hydroxylated monoclinic HfO2(-111), with 2.3 terminal OH, 2.3 bridging OH and 2.3 H2O per nm², C atom (bonded to H and 2 C, and to Hf of the surface) of intact adsorbed hexafluoroacetylacetone (enol), coverage 0.76 per nm²; r2SCAN ΔSCF on r2SCAN+rVV10 geometries (remark: its lab check passed, but had no case like this; at best metastable, as a reacted form is lower; a bond of the surface opens); BE(C 1s) relative to E_vac of the surface prior to adsorption (single-line experimental calibration) 289.06 eV
(101) face of alpha-cristobalite SiO2 carrying 4.9 hydroxyls per square nanometre as single silanols, C atom (bonded to 3 H and C; one of 10 alike) of intact adsorbed Sr(C5Me5)2, adsorbate coverage of 0.61 per nm²; HSE06 ΔSCF on r2SCAN+rVV10 geometries (remark: its lab check passed, but had no case like this; at best metastable, as a reacted form is lower); BE(C 1s) relative to E_vac of the surface prior to adsorption (single-line experimental calibration) 289.13 eV